Calculated properties

La2NiPtO6 [P21/c], at 300 K by r²SCAN+U → frequency below which heat is carried (50%) 51 cm-1, frequency below which heat is carried (90%) 145 cm-1
RhYSr3O6 [R-3c], at 600 K by DFT-r2SCAN → frequency below which heat is carried (50%) 76 cm-1, frequency below which heat is carried (90%) 208 cm-1
TiMn2Sr3O9 [P-3m1], at 300 K by r²SCAN+U → frequency below which heat is carried (50%) 107 cm-1, frequency below which heat is carried (90%) 356 cm-1
Mg3HgO4 [Cmmm], at 300 K by DFT-r2SCAN → frequency below which heat is carried (50%) 100 cm-1, frequency below which heat is carried (90%) 370 cm-1
Ag2SiTe3 [Cmc21], at 300 K by r²SCAN+rVV10 → frequency below which heat is carried (50%) 17 cm-1, frequency below which heat is carried (90%) 84 cm-1
Bi2Sb2S3 [R-3m], at 300 K by r²SCAN+rVV10 → frequency below which heat is carried (50%) 44 cm-1, frequency below which heat is carried (90%) 133 cm-1
CuLuO2 [P63/mmc], at 600 K by DFT-r2SCAN → frequency below which heat is carried (50%) 47 cm-1, frequency below which heat is carried (90%) 131 cm-1
AlMgY3S7 [P63], at 600 K by DFT-r2SCAN → frequency below which heat is carried (50%) 45 cm-1, frequency below which heat is carried (90%) 148 cm-1